r2SCAN+SOC run on tetragonal In4AlPSb4 (No. 119) finished: calculated Eg = 0.18 eV
GLLB-SC run on tetragonal SiS2, uniaxial [001] strain of -4.5%, laterally clamped finished: calculated Eg = 5.12 eV
DD-RSH-CAM run on trigonal ScIn2N3 (No. 156), +1% (0001) biaxial strain finished: calculated Eg = 1.50 eV
evGW0@PBEsol run on tetragonal Mg2SeTe (No. 122), ε_biax = +1.5% in the (100) plane, all other strains zero finished: calculated Eg = 3.49 eV